According to r2SCAN+rVV10, Bi1 Ge1 Mo1 (Pm) has a density ρ of 9.31 g/cc, an energy relative to the most stable decomposition products of 125 meV/atom, an energy of cohesion of 4.20 eV/atom and a total density of states (TDOS) at E_F of 0.34 per eV per atom.
According to r2SCAN+rVV10, Ni2Cr2Se5 (C2/m) has a density ρ of 6.34 g/cc, an energy relative to the most stable decomposition products of 9 meV/atom and an energy of cohesion of 4.04 eV/atom.
At the r²SCAN level, Pd1 Pt9 (P-6m2) shows a density ρ of 20.24 g/cc, an energy relative to the most stable decomposition products of 20 meV/atom, an energy of cohesion of 5.52 eV/atom and a total density of states (TDOS) at E_F of 1.75 per eV per atom.
According to r²SCAN, Pt4 Si1 (C2/m) has a density ρ of 17.23 g/cc, an energy relative to the most stable decomposition products of 14 meV/atom, an energy of cohesion of 5.95 eV/atom and a total density of states (TDOS) at E_F of 0.51 per eV per atom.
According to r2SCAN+U, Al1 Fe1 Mo2 Na2 O10 (P-1) has a density ρ of 4.47 g/cc and an energy relative to the most stable decomposition products of 90 meV/atom.
According to r2SCAN+rVV10, Ba1 S2 Se2 Ta2 (Pmm2) has a density ρ of 7.44 g/cc, an energy relative to the most stable decomposition products of 31 meV/atom and an energy of cohesion of 5.83 eV/atom.
At the r2SCAN+rVV10 level, Ga2 Mn1 P4 Zn2 (Cm) shows a density ρ of 4.52 g/cc, an energy relative to the most stable decomposition products of 44 meV/atom, an energy of cohesion of 3.40 eV/atom and a total density of states (TDOS) at E_F of 0.08 per eV per atom.
At the r2SCAN+U level, Ag1 Co2 O4 (C2/m) shows a density ρ of 6.85 g/cc, an energy relative to the most stable decomposition products of 43 meV/atom and a total density of states (TDOS) at E_F of 0.32 per eV per atom.
At the r2SCAN+rVV10 level, La2 O4 Zn1 (P212121) (treated as non-magnetic) shows a density ρ of 6.32 g/cc and an energy of cohesion of 6.16 eV/atom.
According to r²SCAN, DyZr3N2 (Amm2) has a density ρ of 7.57 g/cc, an energy relative to the most stable decomposition products of 81 meV/atom and a total density of states (TDOS) at E_F of 0.65 per eV per atom.
According to r²SCAN, Be1 N2 Si1 (P3m1) has a density ρ of 3.62 g/cc, an energy relative to the most stable decomposition products of 345 meV/atom and an energy of cohesion of 5.56 eV/atom. In the lab, Be1 N2 Si1 (wurtzite, P63mc) shows a density of 3.12 g/cm³ (pycnometric).
At the r2SCAN+U+rVV10 level, C3 Cr1 O6 (C2/c) shows a density ρ of 2.32 g/cc and an energy relative to the most stable decomposition products of 94 meV/atom.
According to r²SCAN, Cr1 Ge1 Y6 (Pmc21) has a density ρ of 4.66 g/cc, an energy relative to the most stable decomposition products of 91 meV/atom, an energy of cohesion of 4.23 eV/atom and a total density of states (TDOS) at E_F of 0.72 per eV per atom.
According to r2SCAN+rVV10, Cd1 H6 O12 Pb3 Zn2 (Pnc2) has a density ρ of 7.36 g/cc, an energy relative to the most stable decomposition products of 5 meV/atom and an energy of cohesion of 3.79 eV/atom.
At the r²SCAN level, Mn3 Mo1 N4 (I-43m) shows a density ρ of 6.93 g/cc, an energy relative to the most stable decomposition products of 99 meV/atom, an energy of cohesion of 4.83 eV/atom and a total density of states (TDOS) at E_F of 0.27 per eV per atom.
At the r²SCAN level, Co9 Ta2 Ti1 (P63/mmc) (treated as non-magnetic) shows a density ρ of 11.33 g/cc, an energy of cohesion of 5.32 eV/atom and a total density of states (TDOS) at E_F of 0.753 per eV per atom.
According to r²SCAN, BeFeN2 (I-42d) has a density ρ of 4.35 g/cc, an energy relative to the most stable decomposition products of 226 meV/atom, an energy of cohesion of 4.87 eV/atom and a total density of states (TDOS) at E_F of 0.35 per eV per atom.
At the r2SCAN+rVV10 level, Mg1 Se1 Sn1 (R-3m) shows a density ρ of 4.13 g/cc, an energy relative to the most stable decomposition products of 256 meV/atom, an energy of cohesion of 3.39 eV/atom and a total density of states (TDOS) at E_F of 0.09 per eV per atom.
At the r²SCAN level, Be1 H7 K1 Os1 (C2) shows a density ρ of 3.23 g/cc, an energy relative to the most stable decomposition products of -31 meV/atom and an energy of cohesion of 3.13 eV/atom.
According to r²SCAN, Cu3 O5 Zn2 (P2/m) has a density ρ of 5.97 g/cc, an energy relative to the most stable decomposition products of 39 meV/atom and an energy of cohesion of 3.96 eV/atom.
According to r²SCAN, Al1 O5 Sr2 Y1 (Fmmm) has a density ρ of 5.11 g/cc, an energy relative to the most stable decomposition products of 56 meV/atom and an energy of cohesion of 6.16 eV/atom.
According to r2SCAN+rVV10, B1 Sc3 Se6 (C2/m) has a density ρ of 4.39 g/cc, an energy relative to the most stable decomposition products of 84 meV/atom and an energy of cohesion of 4.96 eV/atom.
At the r²SCAN level, As1 Ga1 Ge2 (R3m) shows a density ρ of 5.26 g/cc, an energy relative to the most stable decomposition products of 38 meV/atom and an energy of cohesion of 3.56 eV/atom.
According to r2SCAN+rVV10, Fe2 S2 Se1 (Pmmn) has a density ρ of 3.88 g/cc, an energy relative to the most stable decomposition products of 100 meV/atom and an energy of cohesion of 4.14 eV/atom.